{"formula": "Sc2AgGa", "sg": "P4/mmm", "case": "Ge substituting for Ga, 1 in 8", "xc": "HISS", "electronic density of states near the Fermi level (within about 0.4 eV) [states/eV per atom]": 0.431}
{"formula": "GaCu2RuSc4", "sg": "R-3m", "xc": "HISS", "electronic density of states near the Fermi level (within about 0.4 eV) [states/eV per atom]": 0.439}
{"formula": "BiHgAs", "sg": "P3m1", "case": "(11-20) slab, thickness t = 4.1 Å", "xc": "DFT-PBEsol", "conduction band minimum below the vacuum level [eV]": 3.8}
{"formula": "AlFe2", "sg": "P-3m1", "case": "(0001) slab, thickness t = 5.1 Å", "xc": "PBEsol+SOC", "electronic density of states near the Fermi level (within about 0.2 eV) [states/eV per atom]": 0.773, "highest spin moment of any atom [μ_B]": 2.319, "highest atom-resolved orbital moment m_L in absolute value [μ_B]": 0.061}
{"formula": "GaMn3Hf2", "sg": "P63/mmc", "case": "lead substituting for gallium, substitution level 1/6", "xc": "optB88-vdW", "electronic density of states near the Fermi level (within about 0.4 eV) [states/eV per atom]": 1.023}
{"formula": "Au3Pt", "sg": "Pmm2", "case": "neutral gold vacancy defect (site 1 of 3), 32-atom supercell", "xc": "DFT-PBEsol", "electronic density of states near the Fermi level (within about 0.4 eV) [states/eV per atom]": 0.459}
{"formula": "SnLiS2", "sg": "R-3m", "case": "(11-20) slab, thickness t = 9.4 Å", "xc": "rVV10", "electron work function [eV]": 4.7}
{"formula": "Ir3RuLa2", "sg": "P63/mmc", "case": "(10-10) slab, thickness t = 9.4 Å", "xc": "DFT-PBEsol", "electron work function [eV]": 2.9}
{"formula": "D019 Ir3Mo", "case": "chromium substituting for iridium, substitution level 1/18", "xc": "r2SCAN+rVV10", "electronic density of states near the Fermi level (within about 0.4 eV) [states/eV per atom]": 0.539}
{"formula": "ZnRhSr2", "sg": "R3m", "case": "(11-20) slab, thickness t = 6.5 Å", "xc": "BLYP", "remark": "doubtful: it includes the strain energy of another functional's geometry", "γ_surf [J/m^2]": 0.7}
{"formula": "ordered MgGeP0.5As1.5", "sg": "C2", "xc": "DFT-PBEsol", "harmonic average of the effective mass of holes over crystal directions [m_e]": 0.173, "Voigt–Reuss–Hill shear modulus [GPa]": 26.15, "Young's modulus E in the Hill approximation [GPa]": 68.47, "Poisson's ratio (Voigt–Reuss–Hill average)": 0.309, "isotropic aggregate V_P [km/s]": 4.927, "v_t (polycrystal) [km/s]": 2.589}
{"formula": "ZnAl2Te4 (zinc aluminum telluride)", "sg": "P-42m", "case": "nickel substituting for aluminum, substitution level 1/8", "xc": "SevenNet-l3i5 (machine-learned potential)", "substitutional energy [eV]": 1.5}
{"formula": "Ba5Pd2Bi", "sg": "Fmmm", "case": "neutral Ba vacancy (14-fold site), 32-atom cell", "xc": "vdW-DF3-opt2", "remark": "doubtful: the average over energy may be far from the value at the Fermi level itself, and can even change the other way", "electronic density of states near the Fermi level (within about 0.4 eV) [states/eV per atom]": 0.816}
{"formula": "Nb5Se4", "sg": "I4/m", "case": "tin substituting for niobium (12-fold site), substitution level 1/15", "xc": "HSE12s", "electronic density of states near the Fermi level (within about 0.4 eV) [states/eV per atom]": 0.454}
{"formula": "Nb8Ir", "sg": "I4/mmm", "xc": "DFT-HSE06", "electronic density of states near the Fermi level (within about 0.2 eV) [states/eV per atom]": 0.703}
{"formula": "MgCd3STe3", "sg": "R3m", "case": "neutral Cd vacancy (next to 1 S and 3 Te), 32-atom cell, from the pure elements", "xc": "MACE-MPA-0 (machine-learned potential)", "E_f [eV]": 1.8}